Computed values

H-covered Ge(001)-2×1, neutral Te atom on Ge's site, 1.28 nm² cell; r²SCAN+rVV10; mean distance from Te in the second atomic layer to its bonded host neighbours 2.77 angstrom; mean bond length of Te to its host neighbors in the third layer, inter-row site 2.75 angstrom; ⟨d(Te–host)⟩, layer 4, between dimer rows 2.75 angstrom; average Te bond length to host neighbours, layer 4 (under a dimer row) 2.70 angstrom; d_avg of the Te–host bonds with Te in atomic layer 6 2.73 angstrom; average length of the Te–host bonds in the ninth atomic layer 2.73 angstrom